an isolated pair of neutral I and W atoms, lowest electronic state found, classical scattering by the repulsive part of the potential, by centre-of-mass energy / scalar-relativistic PBE0 (remark: not checked against measurements) / momentum-transfer cross section (at 100 eV): 5.87 Å² / momentum-transfer cross section (at 300 eV): 3.77 Å² / momentum-transfer cross section (at 1000 eV): 2.14 Å² / momentum-transfer cross section (at 3000 eV): 1.20 Å²
isolated neutral Pd–Pd atom pair, lowest electronic state obtained, classical binary collision, repulsive part of the potential only, energy in the centre-of-mass frame / scalar-relativistic ωB97M-V (remark: not checked against measurements) / momentum-transfer cross section (at 100 eV): 4.94 Å² / momentum-transfer cross section (at 300 eV): 3.18 Å² / momentum-transfer cross section (at 1000 eV): 1.83 Å² / momentum-transfer cross section (at 3000 eV): 1.02 Å²
an isolated pair of neutral Sr and Au atoms, lowest electronic state found, classical scattering by the repulsive part of the potential, by centre-of-mass energy / scalar-relativistic r²SCAN (remark: not checked against measurements) / momentum-transfer cross section (at 100 eV): 5.18 Å² / momentum-transfer cross section (at 300 eV): 3.38 Å² / momentum-transfer cross section (at 1000 eV): 1.96 Å² / momentum-transfer cross section (at 3000 eV): 1.08 Å²
pair of neutral C and Co atoms in vacuum, lowest electronic state obtained, classical binary collision, repulsive part of the potential only, energy in the centre-of-mass frame / scalar-relativistic ωB97M-V (remark: not checked against measurements) / momentum-transfer cross section (at 100 eV): 1.75 Å² / momentum-transfer cross section (at 300 eV): 1.05 Å² / momentum-transfer cross section (at 1000 eV): 0.498 Å² / momentum-transfer cross section (at 3000 eV): 0.204 Å²
an isolated pair of neutral Ne and Mg atoms, lowest electronic state found, classical scattering by the repulsive part of the potential, by centre-of-mass energy / scalar-relativistic Hartree-Fock (remark: not checked against measurements) / momentum-transfer cross section (at 100 eV): 2.28 Å² / momentum-transfer cross section (at 300 eV): 1.16 Å² / momentum-transfer cross section (at 1000 eV): 0.466 Å² / momentum-transfer cross section (at 3000 eV): 0.185 Å²
isolated neutral Te–Te atom pair, lowest electronic state obtained, classical binary collision, repulsive part of the potential only, energy in the centre-of-mass frame / scalar-relativistic MP2 (remark: not checked against measurements) / momentum-transfer cross section (at 100 eV): 5.92 Å² / momentum-transfer cross section (at 300 eV): 3.79 Å²
pair of neutral Al and Pd atoms in vacuum, lowest electronic state obtained, classical binary collision, repulsive part of the potential only, energy in the centre-of-mass frame / scalar-relativistic MP2 (remark: not checked against measurements) / momentum-transfer cross section (at 100 eV): 3.59 Å² / momentum-transfer cross section (at 300 eV): 2.21 Å² / momentum-transfer cross section (at 1000 eV): 1.10 Å² / momentum-transfer cross section (at 3000 eV): 0.529 Å²
pair of neutral Ca and Fe atoms in vacuum, lowest electronic state obtained, classical binary collision, repulsive part of the potential only, energy in the centre-of-mass frame / scalar-relativistic MP2 (remark: not checked against measurements; less sure, as one determinant describes the pair poorly; far from CCSD(T), as second order isn't enough) / momentum-transfer cross section (at 100 eV): 2.88 Å² / momentum-transfer cross section (at 300 eV): 1.79 Å² / momentum-transfer cross section (at 1000 eV): 0.978 Å² / momentum-transfer cross section (at 3000 eV): 0.474 Å²
pair of neutral H and Fe atoms in vacuum, lowest electronic state obtained, classical binary collision, repulsive part of the potential only, energy in the centre-of-mass frame / scalar-relativistic LDA (remark: not checked against measurements) / momentum-transfer cross section (at 100 eV): 0.737 Å² / momentum-transfer cross section (at 300 eV): 0.347 Å² / momentum-transfer cross section (at 1000 eV): 0.120 Å² / momentum-transfer cross section (at 3000 eV): 0.0346 Å²
pair of neutral V and Nb atoms in vacuum, lowest electronic state obtained, classical binary collision, repulsive part of the potential only, energy in the centre-of-mass frame / scalar-relativistic ωB97M-V (remark: not checked against measurements) / momentum-transfer cross section (at 100 eV): 3.58 Å² / momentum-transfer cross section (at 300 eV): 2.35 Å² / momentum-transfer cross section (at 1000 eV): 1.33 Å² / momentum-transfer cross section (at 3000 eV): 0.670 Å²
pair of neutral Co and Hf atoms in vacuum, lowest electronic state obtained, classical binary collision, repulsive part of the potential only, energy in the centre-of-mass frame / scalar-relativistic PBE0 (remark: not checked against measurements) / momentum-transfer cross section (at 100 eV): 3.83 Å² / momentum-transfer cross section (at 300 eV): 2.56 Å² / momentum-transfer cross section (at 1000 eV): 1.52 Å² / momentum-transfer cross section (at 3000 eV): 0.851 Å²
pair of neutral Si and In atoms in vacuum, lowest electronic state obtained, classical binary collision, repulsive part of the potential only, energy in the centre-of-mass frame / scalar-relativistic LDA (remark: not checked against measurements) / momentum-transfer cross section (at 100 eV): 3.78 Å² / momentum-transfer cross section (at 300 eV): 2.32 Å² / momentum-transfer cross section (at 1000 eV): 1.20 Å² / momentum-transfer cross section (at 3000 eV): 0.573 Å²
an isolated pair of neutral Y and Ag atoms, lowest electronic state found, classical scattering by the repulsive part of the potential, by centre-of-mass energy / scalar-relativistic PBE0 (remark: not checked against measurements) / momentum-transfer cross section (at 100 eV): 4.79 Å² / momentum-transfer cross section (at 300 eV): 3.08 Å² / momentum-transfer cross section (at 1000 eV): 1.78 Å² / momentum-transfer cross section (at 3000 eV): 0.941 Å²
pair of neutral B and Mo atoms in vacuum, lowest electronic state obtained, classical binary collision, repulsive part of the potential only, energy in the centre-of-mass frame / scalar-relativistic LDA (remark: not checked against measurements) / momentum-transfer cross section (at 100 eV): 2.30 Å² / momentum-transfer cross section (at 300 eV): 1.33 Å² / momentum-transfer cross section (at 1000 eV): 0.606 Å² / momentum-transfer cross section (at 3000 eV): 0.259 Å²
an isolated pair of neutral Nb and Hg atoms, lowest electronic state found, classical scattering by the repulsive part of the potential, by centre-of-mass energy / scalar-relativistic ωB97M-V (remark: not checked against measurements) / momentum-transfer cross section (at 100 eV): 5.43 Å² / momentum-transfer cross section (at 300 eV): 3.50 Å² / momentum-transfer cross section (at 1000 eV): 2.04 Å² / momentum-transfer cross section (at 3000 eV): 1.13 Å²
pair of neutral Mg and Al atoms in vacuum, lowest electronic state obtained, classical binary collision, repulsive part of the potential only, energy in the centre-of-mass frame / scalar-relativistic MP2 (remark: not checked against measurements) / momentum-transfer cross section (at 100 eV): 2.45 Å² / momentum-transfer cross section (at 300 eV): 1.36 Å² / momentum-transfer cross section (at 1000 eV): 0.569 Å² / momentum-transfer cross section (at 3000 eV): 0.225 Å²
pair of neutral Zn and Os atoms in vacuum, lowest electronic state obtained, classical binary collision, repulsive part of the potential only, energy in the centre-of-mass frame / scalar-relativistic MP2 (remark: not checked against measurements) / momentum-transfer cross section (at 100 eV): 4.40 Å²
pair of neutral Ti and In atoms in vacuum, lowest electronic state obtained, classical binary collision, repulsive part of the potential only, energy in the centre-of-mass frame / scalar-relativistic MP2 (remark: not checked against measurements) / momentum-transfer cross section (at 100 eV): 4.46 Å² / momentum-transfer cross section (at 300 eV): 2.66 Å² / momentum-transfer cross section (at 1000 eV): 1.41 Å² / momentum-transfer cross section (at 3000 eV): 0.727 Å²
pair of neutral S and Au atoms in vacuum, lowest electronic state obtained, classical binary collision, repulsive part of the potential only, energy in the centre-of-mass frame / scalar-relativistic ωB97M-V (remark: not checked against measurements) / momentum-transfer cross section (at 100 eV): 4.08 Å² / momentum-transfer cross section (at 300 eV): 2.60 Å² / momentum-transfer cross section (at 1000 eV): 1.42 Å² / momentum-transfer cross section (at 3000 eV): 0.722 Å²
pair of neutral K and Cr atoms in vacuum, lowest electronic state obtained, classical binary collision, repulsive part of the potential only, energy in the centre-of-mass frame / scalar-relativistic CCSD(T) (remark: not checked against measurements; less sure, as one determinant describes the pair poorly) / momentum-transfer cross section (at 100 eV): 3.30 Å² / momentum-transfer cross section (at 300 eV): 1.88 Å² / momentum-transfer cross section (at 1000 eV): 0.960 Å² / momentum-transfer cross section (at 3000 eV): 0.447 Å²
an isolated pair of neutral N and Rh atoms, lowest electronic state found, classical scattering by the repulsive part of the potential, by centre-of-mass energy / scalar-relativistic CCSD(T) (remark: not checked against measurements) / momentum-transfer cross section (at 100 eV): 2.36 Å² / momentum-transfer cross section (at 300 eV): 1.49 Å² / momentum-transfer cross section (at 1000 eV): 0.762 Å² / momentum-transfer cross section (at 3000 eV): 0.341 Å²
an isolated pair of neutral Na and Au atoms, lowest electronic state found, classical scattering by the repulsive part of the potential, by centre-of-mass energy / scalar-relativistic LDA (remark: not checked against measurements) / momentum-transfer cross section (at 100 eV): 3.74 Å² / momentum-transfer cross section (at 300 eV): 2.26 Å² / momentum-transfer cross section (at 1000 eV): 1.17 Å² / momentum-transfer cross section (at 3000 eV): 0.582 Å²
an isolated pair of neutral He and Ag atoms, lowest electronic state found, classical scattering by the repulsive part of the potential, by centre-of-mass energy / scalar-relativistic Hartree-Fock (remark: not checked against measurements) / momentum-transfer cross section (at 100 eV): 1.58 Å² / momentum-transfer cross section (at 300 eV): 0.805 Å² / momentum-transfer cross section (at 1000 eV): 0.341 Å² / momentum-transfer cross section (at 3000 eV): 0.124 Å²
pair of neutral Ru and Xe atoms in vacuum, lowest electronic state obtained, classical binary collision, repulsive part of the potential only, energy in the centre-of-mass frame / scalar-relativistic MP2 (remark: not checked against measurements) / momentum-transfer cross section (at 100 eV): 5.46 Å² / momentum-transfer cross section (at 300 eV): 3.55 Å²
pair of neutral Ag and Au atoms in vacuum, lowest electronic state obtained, classical binary collision, repulsive part of the potential only, energy in the centre-of-mass frame / scalar-relativistic CCSD(T) (remark: not checked against measurements) / momentum-transfer cross section (at 100 eV): 5.62 Å² / momentum-transfer cross section (at 300 eV): 3.68 Å²
an isolated pair of neutral Be and Ca atoms, lowest electronic state found, classical scattering by the repulsive part of the potential, by centre-of-mass energy / scalar-relativistic LDA (remark: not checked against measurements) / momentum-transfer cross section (at 100 eV): 1.91 Å² / momentum-transfer cross section (at 300 eV): 0.914 Å² / momentum-transfer cross section (at 1000 eV): 0.352 Å² / momentum-transfer cross section (at 3000 eV): 0.127 Å²
an isolated pair of neutral Cu and Pt atoms, lowest electronic state found, classical scattering by the repulsive part of the potential, by centre-of-mass energy / scalar-relativistic MP2 (remark: not checked against measurements; less sure, as one determinant describes the pair poorly) / momentum-transfer cross section (at 100 eV): 4.37 Å²
pair of neutral H and Cd atoms in vacuum, lowest electronic state obtained, classical binary collision, repulsive part of the potential only, energy in the centre-of-mass frame / scalar-relativistic ωB97M-V (remark: not checked against measurements) / momentum-transfer cross section (at 100 eV): 1.07 Å² / momentum-transfer cross section (at 300 eV): 0.523 Å² / momentum-transfer cross section (at 1000 eV): 0.192 Å² / momentum-transfer cross section (at 3000 eV): 0.0614 Å²
pair of neutral N and Co atoms in vacuum, lowest electronic state obtained, classical binary collision, repulsive part of the potential only, energy in the centre-of-mass frame / scalar-relativistic PBE0 (remark: not checked against measurements) / momentum-transfer cross section (at 100 eV): 1.83 Å² / momentum-transfer cross section (at 300 eV): 1.10 Å² / momentum-transfer cross section (at 1000 eV): 0.549 Å² / momentum-transfer cross section (at 3000 eV): 0.231 Å²
pair of neutral Cl and Co atoms in vacuum, lowest electronic state obtained, classical binary collision, repulsive part of the potential only, energy in the centre-of-mass frame / scalar-relativistic MP2 (remark: not checked against measurements) / momentum-transfer cross section (at 100 eV): 2.88 Å² / momentum-transfer cross section (at 300 eV): 1.76 Å² / momentum-transfer cross section (at 1000 eV): 0.934 Å² / momentum-transfer cross section (at 3000 eV): 0.441 Å²
an isolated pair of neutral Ga and Br atoms, lowest electronic state found, classical scattering by the repulsive part of the potential, by centre-of-mass energy / scalar-relativistic Hartree-Fock (remark: not checked against measurements) / momentum-transfer cross section (at 100 eV): 3.98 Å² / momentum-transfer cross section (at 300 eV): 2.44 Å² / momentum-transfer cross section (at 1000 eV): 1.37 Å² / momentum-transfer cross section (at 3000 eV): 0.710 Å²
pair of neutral Co and Rh atoms in vacuum, lowest electronic state obtained, classical binary collision, repulsive part of the potential only, energy in the centre-of-mass frame / scalar-relativistic MP2 (remark: not checked against measurements; less sure, as one determinant describes the pair poorly; far from CCSD(T), as second order isn't enough) / momentum-transfer cross section (at 100 eV): 3.69 Å² / momentum-transfer cross section (at 300 eV): 2.41 Å² / momentum-transfer cross section (at 1000 eV): 1.38 Å² / momentum-transfer cross section (at 3000 eV): 0.750 Å²